| Compound | Space group | Case | Functional | Remark | Result |
|---|---|---|---|---|---|
| BeO | P42/mnm | Se substituting for Be, 12.5% Se | HSE06 hybrid DFT | - | lattice constant a 4.921 Å; lattice constant c 2.712 Å; mean distance from the doped site to its 4 nearest neighbours 2.098 Å; change in volume per atom 15.55 % |
| bcc vanadium metal | - | Ni_V, 1/32 substitution | GGA-PBEsol | - | substitution energy -0.6 eV |
| MnCu4Sn | Cm, monoclinic | Vac_Sn⁰, supercell size: 36 atoms | r2SCAN meta-GGA | - | density of states within about 0.4 eV of the Fermi level 0.312 states/eV per atom; spin polarisation near the Fermi level -0.18 %; net spin moment of the cell 0.393 μB; largest spin moment on one atom 4.369 μB |
| Ti3WMo2B4 | Amm2 | neutral Mo-on-Ti antisite (12-fold site), 30-atom cell | r2SCAN+SOC | - | density of states within about 0.4 eV of the Fermi level 0.323 states/eV per atom |
| RhBi4(110) slab | P4/nbm, tetragonal | 19.9 Å slab | rev-vdW-DF2 | doubtful: it includes the strain energy of another functional's geometry | surface energy 0.7 J/m² |
| Ca2PdNi3As4 | P-4m2, tetragonal | Vac_Ca⁰, supercell size: 30 atoms | BEEF-vdW | - | density of states within about 0.4 eV of the Fermi level 0.600 states/eV per atom |
| tetragonal stannous oxide | - | Ag_Sn, 1/16 substitution | rVV10 | - | substitution energy 2.3 eV |
| Cu2MoBr6 | R-3 | sheet, 2 layers | DFT-LDA | - | work function 5.8 eV |
| Y2Pt2In3 | C2/m, monoclinic | - | PET-OMAD-S (machine-learned potential) | - | shear modulus (Hill average) 33.81 GPa; Young's modulus (Hill average) 90.50 GPa; Poisson's ratio (Hill average) 0.338; longitudinal speed of sound in a polycrystal 3.715 km/s; transverse speed of sound in a polycrystal 1.836 km/s; elastic Debye temperature 220.4 K |
| hexagonal Gd2O2S | P-3m1 | - | HSE03 | - | magnetic moment 2.8 μB per atom |
| AsOF | P2_1/c, monoclinic | P_O, doped with 12.5% phosphorus | DD-r2SCANH | doubtful | calculated widest gap near the Fermi level 3.999 eV |
| ordered AgZnAl0.25Ga0.75Te3 | P1, triclinic | - | PET-OMat-S (machine-learned potential) | - | transverse speed of sound in a polycrystal 1.750 km/s; elastic Debye temperature 185.6 K |